Simulation summary

Formula	Theory	Remark	Migration barrier of the pair of substitutional Ru and a vacancy on Rh sites (along [1-10]) [eV]	Migration barrier of the pair of substitutional Ru and a vacancy on Rh sites (along [11-1]) [eV]	Migration barrier of the Ru interstitial or interstitialcy (along [1-10]) [eV]	Migration barrier of the Ru interstitial or interstitialcy (along [11-1]) [eV]
Ru GB diffusion in fcc Rh (along the Σ3(112)[11̄0] STGB)	r²SCAN	this method missed its lab check	1.19	1.23	0.86	0.86